We ran r2SCAN meta-GGA on AlPdSrBa (No. 160) and found that its density of states within about 0.2 eV of the Fermi level is 0.952 states/eV per atom, its mean Fermi velocity is 3.185 10⁵ m/s, its Drude plasma energy (mean over directions) is 3.201 eV, its Drude plasma energy (in the basal plane) is 3.676 eV, its Drude plasma energy (along c) is 1.925 eV and its resistivity times mean free path, ρλ (mean over directions) is 19.55 10⁻¹⁶ Ω m². When PdSr<sub>2</sub> (No. 225) is calculated with r2SCAN meta-GGA, the volume is 34.5 Å³ per atom.